- hydroxylated (101) surface of α-cristobalite SiO$_2$, 4.9 OH nm⁻², all single silanols, reaction O-SiH(NMe2)2* + H2O + H2O → O-SiH(NMe2)(OH)* + HNMe2 + H2O (co-reactant's ligand exchange; following O-H* + SiH(NMe2)3 → O-SiH(NMe2)2* + HNMe2; the grafted Si is bonded to one O of the surface), slab model with a 1.63 nm² lateral cell: transition-state theory on rev-vdW-DF2//r2SCAN+rVV10 (remark: r2SCAN+rVV10 missed its lab check on barriers; the products lie above the transition state) log10 of the rate constant of crossing the barrier in s⁻¹ (from the adsorbed state, 100 °C) -2.8, log10 of the rate constant of crossing the barrier in s⁻¹ (from the adsorbed state, 200 °C) 0.1, log10 of the rate constant of crossing the barrier in s⁻¹ (from the adsorbed state, 300 °C) 1.9, log10 of the rate constant of crossing the barrier in s⁻¹ (from the adsorbed state, 400 °C) 3.1
- Si-Ge bond oxidation in SiGe (modeled as a SiH$_2$(OH)-Ge(GeH$_3$)$_3$ cluster) by peracetic acid (PAA) in aqueous solution, 3 more waters included explicitly, 1 mol dm⁻³ etchant, oxidation proceeds stepwise: ωB97M-V/SMD//B3LYP-D4 (remark: this method missed its lab check) electronic energy of the product complex relative to the separated reactants -498.4 kJ/mol
- amorphous InGaZnO_x (In/Ga/Zn molar ratio 3/2/1), O atom (neighbours Ga at 1.89 Å (which has 4 O), Zn at 2.12 Å (4 O), In at 2.12 Å (5 O), In at 2.20 Å (5 O); 2.66 Å from the defect) at interstitial H (charge 0; as H on metal; nearest metals Zn at 1.7 Å, Ga at 2.5 Å, In at 2.8 Å, Ga at 2.9 Å and In at 2.9 Å): r²SCAN (remark: a learned potential made the glass; this form is never the stable one in HSE06) net s spin on the atom (in its PAW sphere) 0.002 electrons, net p spin on the atom (in its PAW sphere) 0.042 electrons
- gas-phase DI process e⁻ + Si(NCO)$_3$ → 2e⁻ + Si(NCO)$_2$⁺ + NCO: B2GP-PLYP-D3(BJ)//ωB97X-D3(BJ) (remark: not checked against measurements) thermochemical threshold energy at 0 K 12.44 eV